crystal & system & theory & remark & transition-state destabilisation relative to the clean surface, both energies referenced to the gas (positive = less stable) [eV] \\
\hline
the reaction MoH2Cp2* → MoH2(cyclo[CCHCHCHCH])(Cp)* + H* on Mo(110) precovered with 1.7 (Cp) per nm² & 1.75 nm² cell & optB88-vdW//rev-vdW-DF2 & the same calculation in rev-vdW-DF2 missed its lab check on clean surfaces' barriers; the clean surface's value is doubtful & 0.41 \\
the reaction Ir(C2H4)* → Ir* + C2H4* on Ir(111) precovered with 3.9 CO per nm² & 1.03 nm² cell & rev-vdW-DF2 & this method missed its lab check on clean surfaces' barriers; the clean surface was searched harder than the layer; DFT didn't follow the whole path & 0.50 \\